Calculated properties

Calculations on positive charge carriers (holes) in ScY5N6 in C2/m with HSE06 + spin-orbit coupling yield a maximum PF/τ at 300 K with a Seebeck coefficient of at least 100 μV/K in magnitude of 11 ×10¹⁰ W/(m K² s).
Calculations on positive charge carriers (holes) in erbium niobate (ErNbO4) in C2/c with DFT-HSE06 yield a (S²σ/τ)_max at T = 300 K of 9.4 ×10¹⁰ W/(m K² s), a (S²σ/τ)_max at T = 600 K of 25 ×10¹⁰ W/(m K² s) and a (S²σ/τ)_max at T = 900 K of 34 ×10¹⁰ W/(m K² s).